| formula | space group | theory | result |
|---|---|---|---|
| CrNbTe5 | P21/m | r2SCAN+rVV10 | modulus of the Cr atomic spin moment with SO coupling 3.09 Bohr magnetons |
| ordered Sr0.5Ca0.5SnBr4 | P2/m | r2SCAN+rVV10 | effective mass of holes at 16° to the ab-plane normal 0.66 m₀; effective hole mass along a direction 16° from the a axis 2.2 m₀; effective hole mass parallel to b 5.1 m₀ |
| Rb3NaPu2O9 | P-3m1 | r²SCAN | energy separation to the next valence band of the same spin 0.00 eV |
| ordered NbVGe0.5Si0.5 | P4mm | r²SCAN | 4d-projected electron count per Nb site in the occupied bands 4.4; normalized first moment of the occupied Nb 4d projected density of states about EF -2.62 eV; 3d-projected electron count per V site in the occupied bands 4.0; normalized first moment of the occupied V 3d projected density of states about EF -1.98 eV; 4s-projected electron count per Ge site in the occupied bands 1.3; normalized first moment of the occupied Ge 4s projected density of states about EF -9.87 eV |
| ordered Hf0.5Ti2.5Ru2 | P4/mmm | r²SCAN | V/N 15 Å^3/atom |
| donpeacorite (MgMnSi2O6) | - | r2SCAN+U | Si–O nearest-neighbor distance 1.60 Å; Mg–O nearest-neighbor distance 2.04 Å; Mn–O nearest-neighbor distance 2.08 Å |
| PmTiSbO6 | P-31c | r²SCAN | V/N 13 Å^3/atom |
| YHgIn2 | P4/mmm | r²SCAN | ε2 at 3 eV excluding the intraband (Drude) term 7.9; ε2 at 5 eV excluding the intraband (Drude) term 6.8 |